Formula & Symmetry & Method & Result \\
\hline
KTl$_2$YBr$_6$ (potassium thallium yttrium bromide) & R3 & r²SCAN+rVV10 & avg. Bader charge (K) 0.84 e; avg. Bader charge (Tl) 0.71 e; avg. Bader charge (Y) 2.10 e; avg. Bader charge (Br) -0.73 e \\
Fe$_3$Ga$_2$Si$_3$ (iron gallium silicide) & P$\bar{1}$ & r²SCAN & avg. Bader charge (Fe) -0.40 e; avg. Bader charge (Ga) 0.32 e; avg. Bader charge (Si) 0.19 e \\
Fe5Sn & Cmmm & r²SCAN & avg. Bader charge (Fe) 0.02 e; avg. Bader charge (Sn) -0.09 e \\
Ca-Pt-Al compound CaPt$_2$Al$_2$ & P4/nmm & r²SCAN & avg. Bader charge (Ca) 1.44 e; avg. Bader charge (Pt) -2.59 e; avg. Bader charge (Al) 1.87 e \\